r²SCAN predicts that nitrogen substituting for oxygen together with added fluorine near the amorphous Al$_{2}$O$_{3}$/amorphous InGaZnO$_{4}$ interface (d$_{int}$ = 0.2 Å (in a-InGaZnO$_{4}$, from interface #1)) (remark: one site in one model; its depth differs with its charge; not checked against measurements) has a binding energy relative to interstitial F 6.3 Å into amorphous InGaZnO$_{4}$, bound positive, Fermi level at the amorphous InGaZnO$_{4}$ conduction band edge of 0.43 eV.